Calculated properties

With r2SCAN, we obtain for Hf3Si3As2Te (C2/m) an average volume per atom of 18.6 Å³/atom.
With r2SCAN, we obtain for Sc3Ti3N5 (Pmmm) a calculated band gap Eg of 0.00 eV.
Calculations on AgCuCdSnSe4 (I-4) with r²SCAN+rVV10 yield a density of 5.77 g cm⁻³, a formation energy with respect to competing phases of 24 meV atom⁻¹ and a cohesive energy per atom of 3.25 eV/atom.
Calculations on the (001) surface of Cs2Ag2PdTe3 (P21/m) with RPBE yield a non-dissociative O2 adsorption energy with the RPBE functional of -0.37 eV.
With r²SCAN+rVV10, we obtain for Sc5Sb2Te2 (Cmce) a bulk modulus K of 74 GPa.
With r2SCAN, we obtain for Mo19Si5B16 (P-4m2) a net magnetic moment μ of 0.00 μB/atom.
Calculations on SnTeO4F2 (P-421m) with HSEsol yield a ΔHf of -1.56 eV/atom.
Calculations on Sr8Ti7SiO24 (R-3) with r2SCAN yield a density of 5.16 g cm⁻³, a formation energy with respect to competing phases of 30 meV atom⁻¹ and a cohesive energy per atom of 6.40 eV/atom.
With r2SCAN, we obtain for the (113) face of Pt4Au3In (P4/mmm) a WF of 5.23 eV.
Calculations on a neutral oxygen vacancy in CoZr4(AsO4)6 (R-3) with r²SCAN+U yield a net moment change per monovacancy (ΔM_vac) of 0.00 Bohr magnetons.
Calculations on SrLaAlTiO6 (Pmmm) with r2SCAN yield an average volume per atom of 11.4 Å³/atom.
Calculations on MoGeSi (Pnma) with LDA yield a calculated band gap Eg of 0.00 eV.